First-principles data

Compound & Symmetry & System & Functional & Remark & Result \\
\hline
ZrTeS$_{4}$ & No. 12 & free-standing 2D crystal, 3 layers & r2SCAN+D3(BJ) & - & directional harmonic mean hole mass ⟨1/m$_{h}$*⟩⁻¹ 0.244 m0 \\
YCuS$_{2}$ & No. 156 & - & vdW-DF-cx & - & directional harmonic mean hole mass ⟨1/m$_{h}$*⟩⁻¹ 0.465 m0 \\
NaLiMnI$_{4}$ & No. 82 & - & r2SCAN & - & directional harmonic mean hole mass ⟨1/m$_{h}$*⟩⁻¹ 1.238 m0; polycrystalline shear modulus in the Voigt-Reuss-Hill approximation 2.37 GPa; Young's modulus (Voigt–Reuss–Hill average) 6.44 GPa; stiffness matrix element C11 10.16 GPa; stiffness matrix element C12 4.94 GPa; stiffness matrix element C13 7.01 GPa \\
CsRbMnI$_{6}$ & No. 216 & - & MS0 & doubtful & directional harmonic mean hole mass ⟨1/m$_{h}$*⟩⁻¹ 0.954 m0 \\
HfZrSSe$_{3}$ & No. 8 & - & r2SCAN+D3(BJ) & - & directional harmonic mean hole mass ⟨1/m$_{h}$*⟩⁻¹ 0.301 m0 \\
Hf$_{3}$SnO$_{8}$ & No. 3 & - & HSE06 & doubtful & directional harmonic mean hole mass ⟨1/m$_{h}$*⟩⁻¹ 2.178 m0 \\
ScInCrWO$_{8}$ & No. 156 & - & r2SCAN & doubtful & directional harmonic mean hole mass ⟨1/m$_{h}$*⟩⁻¹ 1.883 m0 \\
BaPdO3 & C2/m & - & r2SCAN & doubtful & directional harmonic mean hole mass ⟨1/m$_{h}$*⟩⁻¹ 2.414 m0 \\
Zr$_{4}$S$_{7}$Se & No. 8 & - & r2SCAN & - & directional harmonic mean hole mass ⟨1/m$_{h}$*⟩⁻¹ 0.850 m0 \\
MgCdZnSe$_{3}$ & No. 156 & - & TASK & - & directional harmonic mean hole mass ⟨1/m$_{h}$*⟩⁻¹ 0.481 m0 \\
RbNaHg2Br6 & R-3 & - & PBEsol & doubtful & directional harmonic mean hole mass ⟨1/m$_{h}$*⟩⁻¹ 1.603 m0 \\
SrAs$_{2}$S$_{6}$ & No. 162 & - & TM & doubtful & directional harmonic mean hole mass ⟨1/m$_{h}$*⟩⁻¹ 0.656 m0 \\